With PBEsol on HSE06 geometries, we obtain for interstitial O in 4H-SiC (P63mc) (4H polytype, charge -1, spin 1/2, about Cs symmetry, nucleus: C with 4 Si at 1.88 to 1.89 Å, 4.47 Å from the atom with the most spin, mean of 2 alike) (remark: this charge is never the stable one; probably depends on the cell's size) an isotropic ¹³C hyperfine coupling a of 24.5 MHz, an axial ¹³C hyperfine coupling b (A∥ = a + 2b) of 0.93 MHz and a net spin on the atom (in its Voronoi cell) of 0.012 electrons.